First-principles data

- Ag3 Au1 (space group I4/mmm, No. 139): TPSS (remark: doubtful) electronic DOS in a window of about ±0.4 eV centered on the Fermi energy 0.269 states/eV per atom
- Al2Se5 (space group C2/m), sheet, 1 layer: HSE06+D3 electron affinity (EA) 3.62 eV
- Fe1 Pt3 V2, thin film exposing the (010) face, thickness ≈ 11 Å, indexed as {110} in the underlying tetragonal cell, Ni substituted for the outermost Pt: PBEsol+DMFT long-time d-shell moment in the paramagnet (maximum over sites) 1.023 μ_B, maximum short-time (τ = 0) d-shell moment 2.258 μ_B, mass enhancement factor 1.873
- In7 Sn5 (space group Pmm2, No. 25), Al replacing Sn (Al_Sn) (next to 6 In and 6 Sn), 6.67% Al-doped: r²SCAN+SOC electronic DOS in a window of about ±0.4 eV centered on the Fermi energy 0.453 states/eV per atom